Simulation summary

1. molybdenum(IV) selenide, two-dimensional crystal, isotropic in-plane strain of +2%: LAK conduction band minimum below the vacuum level 4.4 eV